Computed values

cubic scandium(III) oxide, fluorine-zirconium pair (FO–ZrSc), net charge -2, at the Sc lattice position having 6 O atoms 2.08 to 2.16 Å away / r2SCAN (remark: such values missed their lab check, which had only other elements) / Sc 2p binding energy shift from the defect-free crystal in the initial-state approximation, for one atom 2.7 Å from the defect centre (lower value of 2 site types at this distance): -0.86 eV / initial-state ΔE_B(Sc 2p) w.r.t. perfect crystal (one atom at r = 2.7 Å from defect center, higher-valued of 2 site types at this r): -0.13 eV / initial-state Sc 2p core-level shift ΔE_B with respect to the perfect crystal for the atom at 3.1 Å from the defect centre: -0.06 eV / initial-state Sc 2p core-level shift ΔE_B with respect to the perfect crystal for the atom at 3.6 Å from the defect centre: -1.04 eV / initial-state Sc 2p core-level shift ΔE_B with respect to the perfect crystal for the atom at 3.8 Å from the defect centre: -0.62 eV / initial-state Sc 2p core-level shift ΔE_B with respect to the perfect crystal for the atom at 4.2 Å from the defect centre: -0.76 eV